Computed values

formula & space group & case & functional & remark & result \\
\hline
WMoN2 & P-3m1 & -1% biaxial strain in the (10-10) plane & GGA-PBE & - & electronic density of states near the Fermi level (within about 0.2 eV) 0.425 states/eV per atom; mean Fermi speed 7.501 10⁵ m/s \\
intermetallic AgGa & Cmmm, No. 65 & - & RPBE & - & electronic density of states near the Fermi level (within about 0.2 eV) 0.264 states/eV per atom; mean Fermi speed 11.61 10⁵ m/s \\
gray tin (Sn) & - & - & AM05 & doubtful & electronic density of states near the Fermi level (within about 0.2 eV) 0.063 states/eV per atom \\
cobalt gold silicide (CoAuSi$_{2}$) & Pmn2$_{1}$, No. 31 & [100] axis strained by -3.6%, remaining dimensions unchanged & GGA-PBEsol & - & electronic density of states near the Fermi level (within about 0.2 eV) 0.359 states/eV per atom \\
titanium niobium nitride (Ti$_{2}$NbN$_{3}$) & P$\bar{3}$m1, No. 164 & under biaxial strain of +2.4% in the (0001) plane & rSCAN & - & electronic density of states near the Fermi level (within about 0.2 eV) 0.477 states/eV per atom \\
S$_{3}$Se$_{3}$Sn$_{2}$V & P3m1, No. 156 & under biaxial strain of -1% in the (0001) plane & PBE+D3(BJ) & - & electronic density of states near the Fermi level (within about 0.2 eV) 0.212 states/eV per atom; degree of spin polarisation around E$_{F}$ 73.15 %; maximum local spin moment 1.204 Bohr magnetons; strain energy E$_{s}$ 1.816 meV per atom; mean biaxial stress (tension positive) -1.411 GPa \\
L12 Mg$_{3}$Sn & - & - & GGA-PBEsol & - & electronic density of states near the Fermi level (within about 0.2 eV) 0.401 states/eV per atom; mean Fermi speed 9.510 10⁵ m/s; VRH shear modulus G 25.70 GPa; Young's modulus (Voigt–Reuss–Hill average) 64.94 GPa; elastic modulus C$_{11}$ 82.82 GPa; elastic modulus C$_{12}$ 27.19 GPa \\
intermetallic InCuSn$_{2}$ & P$\bar{6}$m2, No. 187 & cell parameters taken from AuCuSn$_{2}$ & GGA-PBEsol & - & electronic density of states near the Fermi level (within about 0.2 eV) 0.366 states/eV per atom \\
rock-salt InN & - & - & WC & doubtful & electronic density of states near the Fermi level (within about 0.2 eV) 0.010 states/eV per atom \\
intermetallic PtPb$_{2}$ & I4/mcm, No. 140 & - & r²SCAN & - & electronic density of states near the Fermi level (within about 0.2 eV) 0.513 states/eV per atom \\
intermetallic TaNiAl$_{2}$ & I4/mmm, No. 139 & at 1.5 GPa & LDA & - & electronic density of states near the Fermi level (within about 0.2 eV) 0.813 states/eV per atom; mean Fermi speed 2.694 10⁵ m/s \\
GeHfNiSi & Pmn2$_{1}$, No. 31 & under biaxial strain of +1.2% in the (010) plane & GGA-PBEsol & - & electronic density of states near the Fermi level (within about 0.2 eV) 0.345 states/eV per atom; strain energy E$_{s}$ 2.991 meV per atom; mean biaxial stress (tension positive) 2.626 GPa \\